DFT results

| Compound | Theory | Remark | Formation energy (against CH4(g), H2O(g) and H2(g)) [eV] |
|---|---|---|---|
| CH2C(O)CHCCHC* on Ru(0001) | RPBE//rev-vdW-DF2 | the same calculation in rev-vdW-DF2 missed its lab check | 7.77 |